LaScAl4 (space group F-43m, no. 216), periodic 1/1 multilayer; DFT (LDA); volume per atom 19.4 A^3/atom
ordered KAl0.5In0.5Sb (space group P2/m, no. 10), periodic 2/2 multilayer; DFT (r2SCAN); volume per atom 34.8 A^3/atom
MgHfNbC (space group P2/c, no. 13), periodic 2/2 multilayer; r²SCAN+SOC; density of electronic states g(E) within roughly 0.4 eV on either side of the Fermi level 0.546 states/eV per atom
ordered Ta0.5Nb0.5N (space group Pmma, no. 51), periodic 1/1 multilayer; hybrid DFT (HSE06); ΔE_f -1.24 eV atom⁻¹